Crystal  Space group  System  Theory  Remark  Result
A15 Nb3Au  -  substitutional Sc on the Nb site (Sc_Nb), 1 out of 24  DFT (PBEsol)  -  density of states within about 0.4 eV of the Fermi level 1.109 states/eV per atom
Ta3Ni2  I4/mmm  neutral Ta-on-Ni antisite, 25-atom cell, Ta-rich  r2SCAN+SOC  -  formation energy 1.25 eV
Ta5Ru6Ni  Immm, #71  neutral vacancy on the Ru sublattice (V_Ru) (next to 1 Ni, 5 Ru and 7 Ta), periodic cell with 24 atoms  HSE06 hybrid DFT  -  density of states within about 0.4 eV of the Fermi level 0.313 states/eV per atom
Sn2GeSi9  P3m1, #156  substitutional As on the Ge site (As_Ge), 1 out of 4  r2SCAN meta-GGA  -  density of states within about 0.4 eV of the Fermi level 0.143 states/eV per atom
Mo2VSe2Te4  P3m1, #156  substitutional Bi on the Se site (Bi_Se) (site 1 of 2), 1 out of 8  rVV10  doubtful: the moment doesn't fit the electron count, so bands are partly filled on this k-mesh  net spin moment of the cell 4.125 μB; largest spin moment on one atom 1.208 μB
PuNi3  R-3m, #166  -  r2SCAN meta-GGA  -  density of states within about 0.4 eV of the Fermi level 1.385 states/eV per atom; spin polarisation near the Fermi level 63.19 %; largest spin moment on one atom 5.062 μB
Ga4P3Sb  Cm  (010) surface, 5.9 Å film  HSE06 hybrid DFT  -  ionization energy 5.58 eV
ScFe2CP  Cmcm  -  r2SCAN meta-GGA  -  density of states within about 0.4 eV of the Fermi level 0.543 states/eV per atom
Ag5F4Br  I4/m, #87  (100) slab, slab thickness = 3.9 Å  HSE06 hybrid DFT  -  ionization energy 6.16 eV
MnCuGa  P-62m, #189  (10-10) slab, slab thickness = 20.1 Å  HSE06 hybrid DFT  -  net magnetic moment 1.39 μB/atom
NbW4Mo  C2/m, #12  substitutional Zr on the W site (Zr_W) (next to 2 Mo, 1 Nb and 5 W), 1 out of 24  DFT (PBEsol)  -  substitution energy 0.32 eV
Sc3AlSe4Te2  C2  -  HSE06 hybrid DFT  -  transverse speed of sound in a polycrystal 2.461 km/s; elastic Debye temperature 273.6 K